Calculated properties

Formula	Symmetry	Method	Remark	Result
trigonal intermetallic AuCuZn	P3m1, trigonal	PBEsol	-	elastic stiffness coefficient c13 102.0 GPa; elastic stiffness coefficient c33 247.2 GPa; elastic stiffness coefficient c44 32.21 GPa; unscreened plasma energy averaged over polarisation directions 8.237 eV; intraband plasma energy for polarisation parallel to the basal plane 8.525 eV; Drude ħω_p (c-axis component) 7.628 eV
trigonal ordered LuTlS0.5Se1.5	P3m1, trigonal	r2SCAN	without LO-TO splitting	ω_max(Γ) 255 cm⁻¹